Simulation summary

Compound & System & Method & Remark & Result \\
\hline
shorted thin-film capacitor of wurtzite-structured Al$_{0.67}$Sc$_{0.33}$N(0001) with Ti-terminated TiN(111) as top and bottom electrodes & 8 cation planes thick, ordered alloy with zigzag chains of the rarer cation, at +2% biaxial strain, rock-salt TiN strained to fit the film, abrupt single-domain model, planes counted from the interface that the polarization points away from & r2SCAN+rVV10 & not checked against measurements & out-of-plane polar cation-anion offset in cation plane 1 0.59 Å; out-of-plane polar cation-anion offset in cation plane 2 0.47 Å; out-of-plane polar cation-anion offset in cation plane 3 0.47 Å; out-of-plane polar cation-anion offset in cation plane 4 0.47 Å; out-of-plane polar cation-anion offset in cation plane 5 0.48 Å; out-of-plane polar cation-anion offset in cation plane 6 0.48 Å \\
amorphous HfO$_2$ surface with an F coverage of 6.7 nm⁻² & etch step *HfF4 + *O + HF(g) + HF(g) → *HfF4-F + *O-H + HF(g) (HF splitting its H-F bond over HfF4 and O, with a second HF as the proton's relay), initial Hf site coordination: 3 O at 1.96/2.03/2.03 Å + 4 F at 2.16/2.18/2.25/2.43 Å, A$_{cell}$ = 1.19 nm² & rev-vdW-DF2//r2SCAN+rVV10 & not checked against measurements; a barrierless path may exist; a higher saddle may lie on the way; one patch of a glass that a learned potential made; one site of one small amorphous model; other bonds change too; the product isn't quite the equation's; the saddle covers only a later part of the step; the saddle covers only part of the step; the saddle may be that of another motion; the surface is metastable, as it has a lower form & reverse barrier (from the adsorbed products) 0.04 eV \\
m-ZrO$_2$(-111) hydroxylated with 4.5 bridging OH nm⁻² & reaction Zr(NMe2)4 → Zr(NMe2)3* + NMe2* (Zr(NMe2)4 = tetrakis(dimethylamido)zirconium) at a full inhibitor layer of (dimethylamino)trimethylsilane (bound by SiMe3(NMe2) + H* → SiC3H9* + C2H7N; 3.0 per nm²), 1.33 nm² slab cell, gas phase at 10 Pa & transition-state theory on rev-vdW-DF2//r2SCAN+rVV10 & not checked against measurements; a higher saddle may lie on the way; from a constrained structure, not a true saddle; with estimated vibrations & Arrhenius activation energy of the reaction from the adsorbed state (250 °C) 3.77 eV; log10 of the rate constant of the reaction from the adsorbed state in s⁻¹ (250 °C) -29.5; log10 of the reaction probability per collision (250 °C) -43.5 \\
fluorine-on-oxygen substitutional defect in InGaZnO$_4$ (amorphous) & O site, original bond lengths 1.81 Å (Ga), 2.00 Å (Zn), 2.10 Å (In) & r2SCAN meta-GGA & a learned potential made the glass; not checked against measurements; one site in one model & reaction energy of filling the O vacancy (negative if favourable) (from ½F2, charge 0 when empty and +1 when filled, Fermi level at the conduction band minimum) -4.56 eV; reaction energy of filling the O vacancy (negative if favourable) (from ½F2, charge +2 when empty and +1 when filled, Fermi level at the conduction band minimum) -4.21 eV \\
polar orthorhombic (Pca21) HfO2 with Ce on 6.25% of the cation sites & clamped to the polar phase's (001) plane at -1% biaxial strain, in its own lowest orientation, one quasi-random Hf30Ce2O64 cell & DFT-LDA & not checked against measurements & calculated band gap (counting any defect levels) 2.20 eV \\
indium-doped HfO$_2$, monoclinic P21/c polymorph, 12.5% cation-site substitution, 3.12% of O sites vacant as compensation & unstressed, disorder represented by a single Hf$_{28}$In$_4$O$_{62}$ quasirandom cell & r2SCAN meta-GGA & not checked against measurements & mean optical permittivity 4.46 \\
gaseous NHCl2 & name: dichloroamine & ωB97M-V without VV10//ωB97X-D3(BJ) & - & dipole moment 1.35 D; mean static electronic polarizability 6.18 Å³ \\
CH$_2$OH⁻ + CH$_2$OH channel of DEA to gaseous HOCH$_2$CH$_2$OH & parent molecule: ethylene glycol & ωB97M-V//ωB97X-D3(BJ) & not checked against measurements & thermochemical threshold energy at 0 K 3.79 eV \\
dissociation of Co(O)H into CoO and H in the gas phase & - & ωB97M-V//ωB97X-D3(BJ) & not checked against measurements & bond dissociation energy at 0 K 2.42 eV \\
In-Ga-Zn oxide (amorphous, 2:2:1 metal atomic ratio) & Ga atom (bonded to 4 O; 2.32 Å from the defect) at interstitial H (charge +1; as a hydroxyl; nearest metals Ga at 2.3 Å, Ga at 2.4 Å, Ga at 2.6 Å, Zn at 2.7 Å and In at 2.7 Å) & r2SCAN meta-GGA & not checked against measurements; a learned potential made the glass; without the cell's charged background, about 0.2 eV higher per unit of positive charge; with the core hole its sign may differ & initial-state Ga 1s binding-energy shift (relative to its element's mean in the defect-free film) 0.01 eV; initial-state Ga 1s binding-energy shift (relative to the same atom without the defect) 0.17 eV \\
organosilicate glass (SiCOH) with one methyl group to each Si (modelled as Si22C22O33H66) & reaction Si-O + H2O → Si-OH + H-O of one molecule with one Si-O bond, lowest found in a search over such bonds & PBE0-D3(BJ) on r2SCAN+rVV10 geometries & barely checked against measurements; the glass is a bond-switching model; probably about 0.2 eV too low, to judge by coupled cluster on molecules & transition-state energy (relative to the free gas and the empty glass) 1.12 eV \\
rutile TiO2 with 1 Al for Ti and 1 interstitial H in 8 formula units & lowest arrangement found, (101) film clamped to the lattice of RuO2, space group P1, the ideal rutile cell's axes, single domain at 0 K and fixed strain & r2SCAN+rVV10 with PBEsol's Born charges and ε∞ & this method missed its lab check; for one orientation of the dopants; undoped rutile TiO2 comes out much too soft & mean static permittivity 103; static permittivity normal to the film 116; static permittivity along a 114; static permittivity along b 79.9; static permittivity along c 115 \\